Within r2SCAN meta-GGA, a (010) slab of niobium palladium silicide NbPdSi (Pnma) (film thickness 5.6 Å) is found to have a work function of 4.46 eV. A (10-10) slab of lanthanum copper phosphide La2Cu6P3 (P-62m) (film thickness 12.4 Å) was studied in GGA-PBEsol, where its work function equals 2.83 eV. Within GGA-PBEsol, a thin (111)-oriented layer of nickel zinc nitride Ni6Zn2N (~12 Å thick, indexed on the ordered crystal's axes, outermost Ni replaced by Cu) is found to have a work function of 4.98 eV. Within HSE06 hybrid DFT, a thin (11-20)-oriented layer of sodium titanium disulfide (roughly 10 Å in thickness, outermost Na sites occupied by Ag) is found to have a work function of 4.43 eV. A (100) slab of Sc2Cu2Zn3 intermetallic (C2/m) (film thickness 4.2 Å) was studied in r²SCAN+D3(BJ), where its work function equals 3.44 eV. A (001) slab of zirconium tantalum carbide ZrTa2C3 (I4/mmm) (film thickness 20.3 Å) was studied in r²SCAN+rVV10, where its work function equals 3.70 eV. A (11-20) slab of palladium platinum germanide PdPtGe (P3m1) (film thickness 6.1 Å) was studied in DFT-LDA, where its work function equals 5.02 eV. Within GGA-PBEsol, a thin (100)-oriented layer of Ta3WMo2 intermetallic (~9 Å thick, indexed on the ordered crystal's axes, outermost Mo replaced by Ru) is found to have a work function of 4.66 eV. Within r²SCAN+SOC, a (001) slab of LaYBi intermetallic (I4/mmm) (film thickness 8.9 Å) is found to have a work function of 2.64 eV. Within GGA-PBEsol, a (111) slab of titanium antimonide Ti3Sb (Pm-3m) (film thickness 11.8 Å) is found to have a work function of 4.18 eV. Within MGGAC, a (11-20) slab of Ti6NO2 (P-31m) (film thickness 10.2 Å) is found to have a work function of 3.64 eV. Within HSEsol, a (001) slab of hafnium niobium nitride Hf4NbN4 (I4/m) (film thickness 9.1 Å) is found to have a work function of 2.93 eV. Within GGA-PBEsol, a thin (0001)-oriented layer of Mg4PdAu2 intermetallic (~15 Å thick, indexed on the ordered crystal's axes, outermost Mg replaced by Cd) is found to have a work function of 4.10 eV. A (010) slab of NbRu3Ni2Al4 intermetallic (Amm2) (film thickness 4.2 Å) was studied in HISS, where its work function equals 4.81 eV. Within GGA-PBEsol, the (10-10) surface of TaWN (P31m) (9.0 Å film) is found to have a work function of 4.30 eV. A (110) slab of strontium aluminum germanide Sr3Al2Ge4 (C2/m) (film thickness 11.8 Å) was studied in GGA-PBEsol (remark: doubtful: the differences between the cells may be largely numerical noise or rounding), where its work function equals 3.11 eV. Within r²SCAN+D3(BJ), a (100) slab of strontium silver zinc silicide SrAgZnSi2 (I-4m2) (film thickness 4.3 Å) is found to have a work function of 3.46 eV. A (110) slab of Ir4CuAl5 intermetallic (P4/mmm) (film thickness 4.2 Å) was studied in SOGGA, where its work function equals 4.99 eV. Within GGA-PBEsol, a (110) slab of radium yttrium molybdenum oxide Ra2YMoO6 (Fm-3m) (film thickness 8.9 Å) is found to have a work function of 2.91 eV. A sheet of Hf2TaSe6 (R-3) (2 layers) was studied in HSE06+D3(BJ), where its work function equals 4.94 eV. Within r²SCAN+rVV10, the (010) surface of MnBiO4 (Cmmm) (6.7 Å film) is found to have a work function of 6.49 eV. Within GGA-PBEsol, a (100) slab of lanthanum cobalt arsenide LaCoAs2 (P4/nmm) (film thickness 11.7 Å) is found to have a work function of 3.56 eV. Within r²SCAN+rVV10, a (10-11) slab of tantalum cobalt silicide TaCo6Si6 (P6/mmm) (film thickness 7.3 Å) is found to have a work function of 5.13 eV. A thin (010)-oriented layer of magnesium cadmium sulfide Mg5CdS6 (film thickness ~11 Å, {110}-oriented with respect to the parent cubic axes, Te in place of the outermost S) was studied in GGA-PBEsol, where its work function equals 3.92 eV.